{"formula": "monoclinic ZrO2", "sg": "P21/c", "case": "Ti on Zr's site next to interstitial F, in its lowest form at each charge", "xc": "r²SCAN", "remark": "the supercell may bias an open shell's anisotropy; not checked against measurements", "lowest eigenvalue of the elastic dipole tensor in charge state -2, with the Fermi level at the VBM (positive for lattice expansion) [eV]": -2.7, "intermediate principal value of the force dipole tensor (elastic dipole, positive for dilation of the crystal) in the -2 charge state, E_F at the valence band top [eV]": 0.4, "largest elastic dipole eigenvalue at charge -2, Fermi energy at the valence-band maximum (positive if the lattice expands) [eV]": 4.1}
{"formula": "zircon-type HfO4Si", "case": "lanthanum substitutional on hafnium adjacent to an yttrium substitutional on hafnium, energetically preferred configuration in each charge state", "xc": "HSEsol", "remark": "the supercell may bias an open shell's anisotropy; not checked against measurements", "lowest eigenvalue of the elastic dipole tensor in charge state +1, with the Fermi level at the VBM (positive for lattice expansion) [eV]": 34.7, "intermediate principal value of the force dipole tensor (elastic dipole, positive for dilation of the crystal) in the +1 charge state, E_F at the valence band top [eV]": 40.8, "largest elastic dipole eigenvalue at charge +1, Fermi energy at the valence-band maximum (positive if the lattice expands) [eV]": 46.9}
{"formula": "alpha-Al2O3", "sg": "#167", "case": "nitrogen substitutional on oxygen adjacent to a zirconium substitutional on aluminum, energetically preferred configuration in each charge state", "xc": "DD-r²SCAN", "remark": "the supercell may bias an open shell's anisotropy; not checked against measurements", "lowest eigenvalue of the elastic dipole tensor in charge state -1, with the Fermi level at the VBM (positive for lattice expansion) [eV]": 15.8, "intermediate principal value of the force dipole tensor (elastic dipole, positive for dilation of the crystal) in the -1 charge state, E_F at the valence band top [eV]": 30.0, "largest elastic dipole eigenvalue at charge -1, Fermi energy at the valence-band maximum (positive if the lattice expands) [eV]": 33.7}
{"formula": "gallium nitride GaN", "case": "cadmium substitutional on gallium adjacent to a manganese substitutional on gallium, energetically preferred configuration in each charge state", "xc": "DD-r²SCAN", "remark": "not checked against measurements", "lowest eigenvalue of the elastic dipole tensor in charge state +1, with the Fermi level at the VBM (positive for lattice expansion) [eV]": 6.8, "intermediate principal value of the force dipole tensor (elastic dipole, positive for dilation of the crystal) in the +1 charge state, E_F at the valence band top [eV]": 9.8, "largest elastic dipole eigenvalue at charge +1, Fermi energy at the valence-band maximum (positive if the lattice expands) [eV]": 10.0}
{"formula": "zinc-blende GaAs", "sg": "F-43m", "case": "N on As's site next to Sn on Ga's site, in its lowest form at each charge", "xc": "HSE", "remark": "the pair may not be bound", "lowest eigenvalue of the elastic dipole tensor in charge state +1, with the Fermi level at the VBM (positive for lattice expansion) [eV]": -8.4, "intermediate principal value of the force dipole tensor (elastic dipole, positive for dilation of the crystal) in the +1 charge state, E_F at the valence band top [eV]": -8.4, "largest elastic dipole eigenvalue at charge +1, Fermi energy at the valence-band maximum (positive if the lattice expands) [eV]": -7.5}
{"formula": "alpha-quartz O2Si", "sg": "#154", "case": "arsenic substitutional on silicon adjacent to a gallium substitutional on silicon, energetically preferred configuration in each charge state", "xc": "DD-r²SCAN", "remark": "the pair may not be bound; not checked against measurements", "lowest eigenvalue of the elastic dipole tensor in charge state -2, with the Fermi level at the VBM (positive for lattice expansion) [eV]": -1.5, "intermediate principal value of the force dipole tensor (elastic dipole, positive for dilation of the crystal) in the -2 charge state, E_F at the valence band top [eV]": 4.1, "largest elastic dipole eigenvalue at charge -2, Fermi energy at the valence-band maximum (positive if the lattice expands) [eV]": 15.8}
{"formula": "sinoite (N2OSi2)", "case": "nitrogen antisite on the oxygen site adjacent to a nitrogen antisite on the oxygen site, energetically preferred configuration in each charge state", "xc": "DD-r²SCAN", "remark": "the supercell may bias an open shell's anisotropy; not checked against measurements", "lowest eigenvalue of the elastic dipole tensor in charge state +1, with the Fermi level at the VBM (positive for lattice expansion) [eV]": 2.1, "intermediate principal value of the force dipole tensor (elastic dipole, positive for dilation of the crystal) in the +1 charge state, E_F at the valence band top [eV]": 2.7, "largest elastic dipole eigenvalue at charge +1, Fermi energy at the valence-band maximum (positive if the lattice expands) [eV]": 14.9}
{"formula": "rutile GeO2", "case": "palladium at an interstitial site, in the lowest-energy configuration along its migration path", "xc": "r²SCAN", "remark": "not checked against measurements", "lowest eigenvalue of the elastic dipole tensor in charge state +2, with the Fermi level at the VBM (positive for lattice expansion) [eV]": 17.1, "intermediate principal value of the force dipole tensor (elastic dipole, positive for dilation of the crystal) in the +2 charge state, E_F at the valence band top [eV]": 27.9, "largest elastic dipole eigenvalue at charge +2, Fermi energy at the valence-band maximum (positive if the lattice expands) [eV]": 44.5}
{"formula": "4H-CSi", "case": "arsenic substitutional on silicon adjacent to a silicon antisite on the carbon site, energetically preferred configuration in each charge state", "xc": "r²SCAN", "remark": "not checked against measurements", "lowest eigenvalue of the elastic dipole tensor in charge state -1, with the Fermi level at the VBM (positive for lattice expansion) [eV]": 17.6, "intermediate principal value of the force dipole tensor (elastic dipole, positive for dilation of the crystal) in the -1 charge state, E_F at the valence band top [eV]": 31.2, "largest elastic dipole eigenvalue at charge -1, Fermi energy at the valence-band maximum (positive if the lattice expands) [eV]": 39.2}
{"formula": "aluminum nitride AlN", "case": "boron substitutional on aluminum adjacent to a calcium substitutional on aluminum, energetically preferred configuration in each charge state", "xc": "DD-r²SCAN", "remark": "not checked against measurements", "lowest eigenvalue of the elastic dipole tensor in charge state +1, with the Fermi level at the VBM (positive for lattice expansion) [eV]": 3.5, "intermediate principal value of the force dipole tensor (elastic dipole, positive for dilation of the crystal) in the +1 charge state, E_F at the valence band top [eV]": 12.3, "largest elastic dipole eigenvalue at charge +1, Fermi energy at the valence-band maximum (positive if the lattice expands) [eV]": 18.5}
{"formula": "monoclinic HfO2", "sg": "#14", "case": "niobium substitutional on hafnium adjacent to a strontium substitutional on hafnium, energetically preferred configuration in each charge state", "xc": "r²SCAN", "remark": "not checked against measurements", "lowest eigenvalue of the elastic dipole tensor in charge state -1, with the Fermi level at the VBM (positive for lattice expansion) [eV]": 7.5, "intermediate principal value of the force dipole tensor (elastic dipole, positive for dilation of the crystal) in the -1 charge state, E_F at the valence band top [eV]": 14.0, "largest elastic dipole eigenvalue at charge -1, Fermi energy at the valence-band maximum (positive if the lattice expands) [eV]": 19.2}
{"formula": "ordered Hf0.5Zr0.5O2", "sg": "#7", "case": "tungsten substitutional on hafnium adjacent to an oxygen vacancy defect, ordered alloy, lowest-energy configuration for each charge state", "xc": "HSE", "remark": "not checked against measurements", "lowest eigenvalue of the elastic dipole tensor in charge state +4, with the Fermi level at the VBM (positive for lattice expansion) [eV]": -10.7, "intermediate principal value of the force dipole tensor (elastic dipole, positive for dilation of the crystal) in the +4 charge state, E_F at the valence band top [eV]": 2.3, "largest elastic dipole eigenvalue at charge +4, Fermi energy at the valence-band maximum (positive if the lattice expands) [eV]": 12.1}